Computed values

When LaGa2 (Fd-3m) is calculated with PBEsol, the density of states within about 0.4 eV of the Fermi energy is 0.578 states/eV per atom.
We ran SCAN+rVV10 on a (100)-cut slab of CaInN (approximately 11 Å thick, indexed in the ordered unit cell, with Tl on the outermost In sites) and found that its vacuum work function is 3.4 eV.